Simulation summary

Calculations on a Zn atom (bonded to 4 O; 3.95 Å from the defect) at an O vacancy holding one H (charge +1; as H on metal; the missing O was bonded to 2 In and 1 Ga; nearest metals Ga at 1.9 Å, In at 2.4 Å, In at 2.9 Å, Zn at 3.3 Å and Zn at 4.0 Å) in low-density non-crystalline InGaZnO₄ (mass density 4.75 g/cm³) with LAK on r2SCAN geometries (remark: such values missed their lab check; a learned potential made the glass) yield a ⁶⁷Zn quadrupole coupling constant (C_Q) of 18.5 MHz.